{"compound": "Pb₂BiF₄", "space_group": "R3m", "method": "r2SCAN+rVV10", "total magnetic moment per atom [μ_B/atom]": 0.00}